First-principles data

| Crystal | Space group | Case | Theory | Density of states within about 0.2 eV of the Fermi level [states/eV per atom] |
|---|---|---|---|---|
| W$_{3}$Ti(010) surface | Immm, no. 71 | 8.9 Å thick | HSEsol | 0.729 |
| Zr4NbN4 | I4/m | (100) surface, 3.5 Å film | vdW-DF3-opt1 | 0.880 |
| GaAuZr(11$\bar{2}$0) surface | P$\bar{6}$m2, no. 187 | 8.7 Å thick | GGA-PBEsol | 0.925 |
| WTa$_{2}$Ge$_{6}$(001) surface | C222, no. 21 | 6.7 Å thick | rev-vdW-DF2 | 0.793 |
| C54-titanium disilicide | - | - | OFR2 | 0.363 |
| NiSiP$_{2}$(11$\bar{2}$0) surface | P3m1, no. 156 | 8.6 Å thick | TASK | 0.357 |
| TaGe(001) surface | P2$_{1}$3, no. 198 | 7.6 Å thick | HSE12 | 0.294 |
| U2W | I4/mmm | (100) surface, 5.1 Å film | GGA-PBEsol | 2.972 |